{"compound": "fluorinated monoclinic HfO2(001), with 7.6 bridging F per nm²", "system": "surface Hf atom (bonded to 4 O, 2 F and H, and to C of the adsorbate; 1.0 Å below the adsorbate-free surface's top heavy atom) beside intact adsorbed ZnEt2, coverage 0.95 per nm²", "method": "r²SCAN ΔSCF on r²SCAN+rVV10 geometries", "remark": "its lab check passed, but had no case like this; one of several forms of this termination; the surface is metastable, as it has a lower form; less sure for a transition metal in a compound", "Hf 4f7/2 core-level shift with respect to the substrate line [eV]": 0.17, "Hf 4f7/2 BE shift from the substrate line (initial-state part only) [eV]": 0.08, "final-state (screening) contribution to the Hf 4f7/2 binding energy shift from the substrate line [eV]": 0.09}